| Crystal | Functional | Remark | log10 of the upper-bound first-order rate constant (s⁻¹) at 300 °C under 100 Pa of N2 |
|---|---|---|---|
| gas-phase reaction CuF → Cu + F | a collision-limit estimate on ωB97M(2)//PBE0-D3(BJ) with Lindemann falloff | not checked against measurements | -30.1 |